Simulation summary

Calculations on TaSiS (space group P4/nmm) with r²SCAN yield a ρ of 8.58 g cm⁻³, a cohesive energy of 5.87 eV per atom and a Fermi-level density of states of 0.382 per eV per atom.

With PBEsol, we obtain for Li3AlF6 (space group R3) a ρ of 2.88 g cm⁻³.

With r²SCAN+rVV10, we obtain for K2PdS2 (space group Immm) a ρ of 3.49 g cm⁻³, a signed distance to the hull of all other phases (positive above) of -82 meV/atom and a cohesive energy of 3.57 eV per atom.

Calculations on MnPd3N (space group Pm-3m) with r²SCAN yield a ρ of 9.20 g cm⁻³, a signed distance to the hull of all other phases (positive above) of 317 meV/atom, a cohesive energy of 4.04 eV per atom and a Fermi-level density of states of 0.53 per eV per atom.